DFT results

r2SCAN+U predicts that Mg2Ni5O4F6 [#166] (remark: the magnetic order is undecided) has a maximum on-site magnetic moment of 1.70 μB and a μ_0M_s of 0.13 T.